Simulation summary

Task: estimate the Stillinger-Weber (force field) result for Zn$_4$Hg$_2$S$_5$Se (R3m) (-1% equibiaxial strain in (0001)) (remark: without LO-TO splitting).
Answer: highest Γ-point phonon frequency 459 cm-1

Task: estimate the HSE result for Ni$_2$HfP$_2$ (P-3m1).
Answer: theoretical VBM–CBM gap 0.00 eV

Q: What does MACE-MPA-0 (machine-learned potential) give for Mg$_2$CaEuLa$_2$ (I4/mmm)?
A: The compression modulus is 25 GPa.

Q: What does GGA-PBEsol give for Cs2AuBr (R3m)?
A: The G$_H$ is 4.58 GPa, the aggregate Young's modulus Y (VRH) is 12.09 GPa, the elastic stiffness c11 is 14.74 GPa, the elastic stiffness c12 is 8.54 GPa and the elastic stiffness c13 is 8.66 GPa.

Task: estimate the r²SCAN result for Zn$_2$AgY$_3$ (P-3m1).
Answer: ρλ figure of merit for c-axis transport 18.12 10⁻¹⁶ Ω m²

Q: What does r²SCAN give for CuCo$_4$Nb$_3$ (I4/mmm) (at the lattice parameters of Nb$_3$Ru$_4$Cu)?
A: The net magnetic moment μ is 0.64 μB/atom.

Q: What does r²SCAN give for ZnHgMg$_2$SeTe$_3$ (Cm)?
A: The mass density is 5.176 g/cm³, the ⟨d$_{NN}$⟩ is 2.641 Å, the lattice parameter a is 14.72 Å, the cell length b is 4.458 Å, the unit-cell parameter c is 7.702 Å and the conventional unit-cell parameter β is 99.80 deg.

Q: What does HSE give for W$_3$V$_2$CN$_4$ (P3m1)?
A: The theoretical VBM–CBM gap is 0.00 eV.

Task: estimate the r2SCAN+D3(BJ) result for TiSeHI (R3m).
Answer: mean atomic volume 18.5 Å³ per atom

Q: What does HISS+SOC give for Ga$_3$RuCaLi (R3m) (under biaxial strain of +1.5% in the (0001) plane, other dimensions fixed)?
A: The electronic density of states near the Fermi level (within about 0.2 eV) is 0.395 states/eV per atom, the ΔE vs. the undeformed cell is 4.374 meV per atom and the mean in-plane normal stress in the tension-positive convention is 2.579 GPa.

Task: estimate the r²SCAN result for Y2Si3Al3 (Pmmm).
Answer: theoretical VBM–CBM gap 0.00 eV

Q: What does HSE give for Tl$_2$HSI (P4mm) (remark: without LO-TO splitting)?
A: The highest Γ-point phonon frequency is 2697 cm-1.